Calculations on the Ag3Ba3In (0 1 0) surface (space group #63) with r2SCAN meta-GGA yield a WF of 2.01 eV.